Calculated properties

Q: What does HSE06 give for a-Si0.64Al0.36Ox (remark: a learned potential made the glass)?
A: The calculated Eg (with band tails) is 5.85 eV.

Task: estimate the HSE06 result for a-Al-Si-O-N (cation ratio Al:Si = 56:44, N/(N+O) = 0.1) (remark: a learned potential made the glass).
Answer: calculated Eg (with band tails) 4.70 eV